Computed values

| Compound | Space group | System | Theory | Remark | Static dielectric constant | observed |
|---|---|---|---|---|---|---|
| SrSiO3 | Pm-3m | P = 10 GPa | r2SCAN | - | 16.0 | SrSiO3 (C2/c) at ambient pressure: static permittivity = 7 (approximate value) |
| Rb2ZrBr6 | Fm-3m | - | r2SCAN+D3(BJ) | - | 7.9 | - |
| Sr2OIBr | Ima2 | ε_biax = +1.5% in the (100) plane | r2SCAN | - | 10.6 | - |
| In2Ba3O6 | I4/mmm | -1% [110] uniaxial strain | r2SCAN | - | 21.5 | - |
| Au2KCs3AsP | Pm | (001) plane strained biaxially by +2%, remaining dimensions unchanged | r2SCAN | doubtful | 15.0 | - |
| AuNa4Br2Cl | P2/m | - | PBEsol | - | 7.5 | - |
| Nb2LiNaO4 | P-3m1 | 1/1 superlattice | PBEsol | - | 12.6 | - |
| SrAs2O6 | C2/m | - | r2SCAN+D3(BJ)-ATM | - | 21.7 | - |
| VInO4-III | - | uniaxially strained by +1.6% along [100], zero transverse strain | r2SCAN | - | 9.1 | - |
| CsKRbIrH6 | F-43m | - | LDA | - | 8.9 | - |
| TlK2AsCl6 | R3 | - | PBEsol | - | 22.6 | - |
| LaSi2NbO8 | I-4 | - | PBEsol | - | 25.0 | - |